DFT results

When hexagonal bismuth niobium selenide (BiNbSe2) (P-6m2) (wavelength: 633, thickness: 10) is calculated with r²SCAN+rVV10, for the best-conducting or the mean polarisation, the lowest plasmon resonance energy (max-conductivity or avg. polarization) is 19.43 eV.